When a platinum dopant on a silicon site (Pt_Si) in CoSi2 (Fm-3m) (rich limits set by the pure elements or spontaneous vacancies, ignoring other compounds) is calculated with optB86b-vdW on r2SCAN geometries (remark: not checked against measurements), the defect formation energy of dissolved Pt, Co-rich chemical potentials, bulk Pt reference is 0.27 eV and the defect formation energy of dissolved Pt, Si-rich chemical potentials, bulk Pt reference is 0.94 eV.